DFT-r2SCAN run on Zr₂TiBi (I4/mcm, No. 140) finished: magnetization M = 0.00 μB/atom
PBEsol+DMFT at 600 K with a fixed double counting run on Y2Mn3Ni (R-3m), double counting: fixed, bands: pbesol, kelvin: 600 finished: share of the density of states projected onto magnetic ions at the poorer gap edge in dynamical mean-field theory (0 if there is no gap or a wide band sets it) = 0.00 %
DFT-r2SCAN run on HgZnSeI₂ (Cm, No. 8) finished: heat of formation = -0.50 eV per atom
r²SCAN+rVV10 run on Ti₃As₄ (I-43d, No. 220) finished: magnetization M = 0.00 μB/atom
r²SCAN+rVV10 run on NbTeF₂ (C2/m, No. 12) (remark: the magnetic order is undecided) finished: maximum magnetic moment on an individual atom = 0.07 μ_B, net magnetization = 0.02 T, magnitude of the spin polarization at the Fermi level = 18 %
r²SCAN+rVV10 run on In₃As₄Br₉ (R3m, No. 160) finished: atomic volume = 32.8 Å³/atom
DFT-r2SCAN run on Ti₅MoAl₂ (Amm2, No. 38) finished: heat of formation = -0.31 eV per atom
DFT-HSE06 run on Cu₅FeO₄ (I-4m2, No. 119) finished: atomic volume = 17.9 Å³/atom
DFT-r2SCAN run on MgAl₂SiO₆ (P2₁2₁2₁, No. 19) finished: mass density = 3.37 g/cm³, signed distance to the hull of all other phases (positive above) = 24 meV per atom, atomization energy per atom = 6.23 eV per atom
DFT-r2SCAN run on AlMo₄N₅ (I4/mmm, No. 139) finished: magnetization M = 0.00 μB/atom
DFT-r2SCAN run on Fe₃Ga₃Ge₄ (Im-3m, No. 229) finished: maximum magnetic moment on an individual atom = 2.01 μ_B, net magnetization = 0.00 T, magnitude of the spin polarization at the Fermi level = 0.00 %, FM stabilisation energy against the most favourable competing order = -85 meV per magnetic atom
r²SCAN+rVV10 run on Cu₃Si₂Bi₃ (P1, No. 1) finished: mass density = 8.31 g/cm³, signed distance to the hull of all other phases (positive above) = 70 meV per atom, density of states at the Fermi energy = 0.21 per eV per atom
DFT-r2SCAN run on TiGe₃N₅ (R-3m, No. 166) finished: mass density = 5.20 g/cm³, signed distance to the hull of all other phases (positive above) = 108 meV per atom, atomization energy per atom = 4.93 eV per atom
DFT-r2SCAN run on (331) ScMnNi₄ surface (F-43m, No. 216) finished: surface energy γ = 2.20 J/m^2
DFT-r2SCAN run on BeB2O4 (R-3), (10-11) surface finished: surface energy γ = 1.52 J/m^2
DFT-r2SCAN run on MgBeO2 (P41212) finished: heat of formation = -2.85 eV per atom